Computed values

NaAgAl<sub>2</sub>(CO<sub>3</sub>)<sub>2</sub>(OH)<sub>4</sub> (#12) by derived from HSE06, and from the study of self-trapping (r2SCAN, with the carrier's self-interaction removed), with any spin-orbit correction => computed band gap, with any spin-orbit shift, less the depth of the self-trapped hole's level 2.85 eV
ordered Ga<sub>0.25</sub>Al<sub>0.75</sub>N (#63) by HSE06 => net moment 0.00 μB per atom
BaLuYSn2Se (Amm2) by r2SCAN+rVV10 => volume 29.0 Å³ per atom
Na<sub>2</sub>CaC<sub>2</sub>O<sub>6</sub> (#81) by r²SCAN => density 2.27 g/cm³, energy above competing phases 61 meV/atom, cohesive energy 5.39 eV/atom [lab value: Na2CaC2O6 (nyerereite, Cmc21): density 2.417 g/cm³]
Cr<sub>18</sub>Si<sub>5</sub>O<sub>33</sub>(CH<sub>3</sub>)<sub>5</sub>(BO<sub>3</sub>) (#143) by r2SCAN+U+rVV10 => net moment 0.00 μB per atom
In<sub>5</sub>LiSe<sub>4</sub>S<sub>4</sub> (#216), neutral missing indium atom by r2SCAN+rVV10 => change of the net moment by a vacancy 1 μB
Mg<sub>2</sub>As<sub>2</sub>O<sub>7</sub> (#14) by an optimally tuned hybrid (PBE-based, with a spin-orbit correction) => computed excess of the least direct gap over the band gap, by the optimally tuned hybrid 0.03 eV
TiH<sub>6</sub>C<sub>2</sub>P<sub>2</sub>O<sub>6</sub> (#173) by r2SCAN+rVV10 => energy of formation -1.52 eV per atom
Ti<sub>9</sub>O<sub>17</sub> (#63) by r²SCAN (remark: the magnetic order is undecided) => largest atomic moment 0.47 μB, magnetisation 0.00 T, size of the spin polarisation at Fermi level 0.00 %, lead of parallel spins over the best other order -1 meV per magnetic atom
Chevrel-phase Mo<sub>6</sub>LaSe<sub>8</sub> by r²SCAN => density 7.00 g/cm³, energy above competing phases -16 meV/atom, cohesive energy 4.76 eV/atom, states at Fermi level 0.51 per eV per atom
SnSe<sub>2</sub> (101) (#62) by r2SCAN+rVV10 => surface energy 0.21 J/m²
NbVO4 (P21/c) by r2SCAN+U => density 5.31 g/cm³, energy above competing phases 19 meV/atom
Ca<sub>3</sub>Rb<sub>2</sub>Si<sub>4</sub>Te<sub>4</sub>O<sub>24</sub> (#148) by r2SCAN+rVV10 => bulk modulus 74 GPa
IrRuSiP (100) (#14) by r²SCAN => adsorption energy of whole H2O in r2SCAN -0.27 eV
Tb3Pd3Ga8 (Imm2) by r²SCAN => volume 18.1 Å³ per atom
TiHf<sub>2</sub>N (105) (#71) by r²SCAN => surface energy 2.14 J/m²
2H-WS<sub>2</sub> by r2SCAN+rVV10 => lowest optical vibration at Γ 25 cm⁻¹, highest vibration at Γ, with the longitudinal shift 442 cm⁻¹
ZrLaAs<sub>2</sub> (#166) by r²SCAN => density 6.48 g/cm³, energy above competing phases 31 meV/atom, cohesive energy 5.39 eV/atom, states at Fermi level 0.44 per eV per atom
CaMgBiI (P3m1) by HSE06 => computed least direct gap 1.86 eV, computed band gap with spin-orbit coupling 1.29 eV
Rh5CuIn6 (Pmmn), (001) surface by r²SCAN (remark: on (001), next to Rh) => barrier to splitting adsorbed H2 in r2SCAN 0.02 eV, transition-state energy for splitting H2 in r2SCAN -0.27 eV, energy of H2's fragments side by side in r2SCAN -0.32 eV
KTiO<sub>4</sub>H<sub>3</sub> (100) (#198) by r²SCAN (remark: perhaps lowered by a distortion) => surface energy 0.24 J/m²
ThSc<sub>8</sub>La<sub>7</sub>O<sub>24</sub> (#2) by r²SCAN => shear modulus 81 GPa, Young's modulus 209 GPa
Hf<sub>2</sub>Sc<sub>3</sub>KN<sub>6</sub> (#164) by r²SCAN => bulk modulus 170 GPa
Sm<sub>2</sub>Ge<sub>2</sub>O<sub>7</sub> (#227), neutral missing oxygen atom by r²SCAN (remark: 4f moments left out) => change of the net moment by a vacancy 0.00 μB
WP<sub>8</sub>O<sub>14</sub> (#166) by r²SCAN => net moment 0.00 μB per atom
MnAg<sub>2</sub>TeO<sub>6</sub> (#74) by r2SCAN+U+rVV10 => density 6.61 g/cm³, energy above competing phases 55 meV/atom
4H-AlN (P63mc) by r²SCAN => volume 10.4 Å³ per atom
TcKO<sub>3</sub> (#221) by r²SCAN => bulk modulus 200 GPa
RhSn2 (I4/mcm), (100) surface by r²SCAN => surface energy 0.90 J/m²
Ba6Zn2Ta3WO18 (I4/mmm), (112) surface by r²SCAN => surface energy 1.16 J/m²
AlSe (R3m), (11-20) surface by r2SCAN+rVV10 => surface energy 0.87 J/m²
V<sub>2</sub>MnO<sub>7</sub> (#4) by r2SCAN+U => shear modulus 29 GPa, Young's modulus 73 GPa